r2SCAN predicts that monoclinic O₄SbSc(001) (P2₁/c) (film thickness 5.3 Å) has an ionization potential of 7.19 eV.
r2SCAN gives trigonal Cu₂Ir(0001) (P3̄m1) (film thickness 12.6 Å) a mean distance to the nearest neighbour of 2.583 Å, a distance between the film's outermost nuclei of 10.57 Å and a shortest distance between two atoms of 2.504 Å.
HSE06 predicts that hexagonal Ga₃Ir₂NiTi₃(101̄0) (P6̄2m) (film thickness 12.3 Å) (remark: doubtful: it includes the strain energy of another functional's geometry) has a surface energy of 2.65 J/m².
optPBE-vdW gives awaruite (FeNi₃) a net moment of 1.15 μB per atom. Experimentally, FeNi3 (Pm-3m) has a saturation moment per atom of 1.22 μB (single crystal, 300 K, atomically ordered, volume magnetization).
MACE-MPA-0 (machine-learned potential) predicts that Mg4Pd5Bi (P4/mmm) has a bulk modulus of 89 GPa.
r2SCAN gives an O dopant on a B site (OB) in tetragonal B₄Ir₄Y (P4₂/n) (1 in every 16 substituted) a lattice constant c of 3.974 Å, a mean distance from the doped site to its nearest neighbour of 2.065 Å and a change in volume per atom of -0.089 %.
HISS gives a (001)-oriented slab of Co₅Ni₂ (t_film ≈ 11 Å, surface ∥ parent {210}_cubic, outermost Co → Cu) (remark: doubtful: the run may have ended in a false, metastable or unconverged electronic or spin state) a density of states within about 0.2 eV of the Fermi level of 0.181 states/eV per atom, a spin polarisation near the Fermi level of 15.24 % and a largest spin moment on one atom of 2.251 μB.
PET-MAD-S 1.6 (machine-learned potential) predicts that orthorhombic Rh₂Ta (Cmcm) has a volume of 15.0 Å³ per atom.
HSE06 gives an Ag dopant on a Hg site (AgHg) in tetragonal AlGaHgTe₄ (I4̄) (1 in every 5 substituted) a calculated widest gap near the Fermi level of 1.888 eV and a calculated gap between filled and empty levels of 0.000 eV.
PBEsol gives a neutral Ta-on-Ti antisite in TiTaNbRu3 (P4mm) (24-atom cell, from the pure elements) a defect formation energy of 0.87 eV.
r2SCAN gives cubic MoN₁₆Sc₁₅ (Im3̄m) a density of states within about 0.4 eV of the Fermi level of 0.201 states/eV per atom.
r²SCAN+rVV10 gives trigonal Te₆TiWZr (P312) (remark: doubtful: two programs disagree under rev-vdW-DF2) a lattice constant c of 6.807 Å.
r²SCAN+rVV10 gives a neutral Si-on-Ni antisite defect (SiNi) (next to 10 Ni and 2 Si) in tetragonal Ni₈Si (I4/mmm) (supercell of 27 atoms, under nickel-rich conditions) (remark: doubtful: it includes the strain energy of another functional's geometry) a defect formation energy of 0.36 eV.
PBEsol+D3(BJ) gives Ba3CaSe4 (Cmmm) (remark: doubtful: it includes the strain energy of another functional's geometry) an energy of formation of -2.02 eV per atom.
HSE06 gives Ni substituting for Ga in Ti2GaN (P63/mmc) (1 in 8) a density of states within about 0.4 eV of the Fermi level of 0.322 states/eV per atom.
MACE-MPA-0 (machine-learned potential) gives rhombohedral MoTa₂W₂ (R3̄m) a shear modulus (Hill average) of 103.1 GPa, a Young's modulus (Hill average) of 277.4 GPa, an elastic constant C11 of 424.5 GPa, an elastic constant C12 of 222.5 GPa, an elastic constant C13 of 240.5 GPa and an elastic constant C33 of 442.7 GPa.
HSE06 gives a neutral H interstitial (Hᵢ) in orthorhombic AlRu₆Ti₅ (Immm) (24-atom cell, chemical potentials of the pure elements) (remark: doubtful: it includes the strain energy of another functional's geometry) a defect formation energy of 0.00 eV.
PET-OMat-S (machine-learned potential) gives rhombohedral NaRhSe₂ (R3̄m) (remark: without LO-TO splitting) a top optical phonon of 222 cm⁻¹.
HSE06 predicts that hexagonal AlFe₃Sc₂ (P6₃/mmc) has a net moment of 0.91 μB per atom.
r2SCAN gives triclinic Al₂As₄Ga₃P (P1) a lattice constant a of 3.980 Å, a lattice constant b of 5.627 Å and a lattice constant c of 10.53 Å.
SG4 predicts that trigonal MgPb₂Se₃(101̄0) (P3̄m1) (film thickness 10.8 Å) has an ionization potential of 4.35 eV.
HSE12 predicts that cubic GaInLa₂(110) (Fm3̄m) (film thickness 10.8 Å) has a work function of 2.84 eV.
MACE-MPA-0 (machine-learned potential) predicts that Mn substituting for Fe (8-fold site) in Ti3VFe4 (P4/mmm) (1 in 16) has a substitution energy of -0.07 eV.
PBEsol predicts that a neutral Cl vacancy in LuSb2O4Cl (P4/mmm) (32-atom cell) (remark: doubtful) has a net spin moment of the cell of 0.096 μB and a largest spin moment on one atom of 0.002 μB.
SevenNet-l3i5 (machine-learned potential) gives the neutral La vacancy (VLa) in tetragonal AlLaPtSi₂ (I4mm) (45-atom cell, chemical potentials of the pure elements) a defect formation energy of 3.89 eV.
PET-OMAD-S (machine-learned potential) predicts that orthorhombic Hf₂MoN₂Ti(010) (Amm2) (film thickness 11.2 Å) has a surface energy of 2.32 J/m².
PBEsol predicts that the (0001) surface of hcp Sn (P63/mmc) (21.3 Å film) has a work function of 4.04 eV. Experiment gives Sn (I41/amd) a work function of 4.4 eV (clean surface in vacuum).
HSE06 predicts that trigonal BN₂Sc(112̄0) (P3m1) (film thickness 4.6 Å) has a mean distance to the nearest neighbour of 1.624 Å, a distance between the film's outermost nuclei of 3.503 Å and a shortest distance between two atoms of 1.467 Å.
r2SCAN predicts that monoclinic Mg₂Rh₄SiSn₃Y₂ (Cm) has a density of states within about 0.4 eV of the Fermi level of 0.450 states/eV per atom and an energy of mixing from MgYRh2Sn2 and MgYRh2Si2 in the P-3m1 structure of 1.569 meV/atom.
PBEsol+DMFT predicts that tetragonal Fe₅Si(110) (P4/mmm) (film thickness 7.9 Å) has a largest lasting moment of a d shell in the paramagnet of 2.373 μB and a largest instantaneous moment of a d shell of 2.681 μB.
r²SCAN+D3(BJ)-ATM predicts that a neutral Ga-on-In antisite defect (GaIn) (next to 1 In and 3 Se) in monoclinic GaIn₂Se₃ (C2/m) (36-atom cell, chemical potentials of the pure elements) (remark: doubtful: it includes the strain energy of another functional's geometry) has a defect formation energy of 0.04 eV.
r2SCAN gives monoclinic GaInS₂Se(010) (Cm) (film thickness 5.7 Å) an ionization potential of 6.15 eV.